DFT results

HSE predicts that SnN2 in Pa-3 (wavelength: 232) has a real part of the complex refractive index at 232 nm from HSE06 bands of 3.05 and an optical birefringence at a wavelength of 232 nm based on the HSE06 electronic structure of 0.000.